PBEsol+DMFT predicts that layered perovskite MoO4Sr2 (No. 139) (+1.2% shear deformation between [110] and [001]) has a largest lasting moment of a d shell in the paramagnet of 0.852 μB, a largest instantaneous moment of a d shell of 1.848 μB and a mass enhancement of the quasiparticles of 2.010.

DFT-PBEsol predicts that ordered Cs0.5K0.5CaBi (No. 99) has an extinction coefficient at 193 nm of 1.039.